Simulation summary

According to HSE06, tetragonal FeCo2AlC (space group P4/mmm) (-1% equibiaxial strain in (100)) (remark: doubtful: the reference from which the result counts may be unsound) has a strain-induced change in total energy of -23.91 meV/atom and an average in-plane normal stress (+ tensile, − compressive) of -6.595 GPa.